[MS1] CuBaSe2 (P4/nmm) (remark: doubtful: it includes the strain energy of another functional's geometry): formation energy = -1.2 eV per atom
[optPBE-vdW] Cu4Be2SiGeSe8 (Imm2): formation energy = -0.4 eV per atom
[DFT-r2SCAN] Sc4Au3In (R-3m): formation energy = -0.8 eV per atom
[DFT (LDA)] HfTaB4 (P6/mmm) (remark: doubtful: it includes the strain energy of another functional's geometry): formation energy = -0.9 eV per atom
[rVV10] Pt3HfSe8 (C2/m): formation energy = -0.5 eV per atom
[rev-vdW-DF2] Hf2Cr2C3 (R3m) (remark: doubtful: it includes the strain energy of another functional's geometry): formation energy = -0.4 eV per atom
[DFT-r2SCAN] VCrTlI6 (P312) (remark: doubtful: it includes the strain energy of another functional's geometry): formation energy = -0.9 eV per atom
[MACE-MPA-0 (machine-learned potential)] Ag4Zr (I4/m): formation energy = 0.0 eV per atom